Simulation summary

Crystal  Symmetry  System  Method  Remark  Result
Ag2CdSiSe3Te  Cm  Hg substituting for Cd, 1 in 4  HSE  doubtful: it includes the strain energy of another functional's geometry  substitutional energy 0.82 eV
AuKRbP  Ama2  neutral Rb(Au), 32-atom cell  r²SCAN  -  calculated maximum gap around the Fermi energy 1.009 eV; calculated highest occupied to lowest unoccupied eigenvalue gap 1.009 eV
ordered CaZn2In0.5Ga1.5  P-4m2  neutral v(Zn) (site 3 of 3), 30-atom cell, from the pure elements  r2SCAN+rVV10  -  E_form 0.83 eV
Li2CsBr3  P-4m2  Se(Br) (4-fold site), 1 in 24  DD-PBE0  doubtful  calculated maximum gap around the Fermi energy 3.570 eV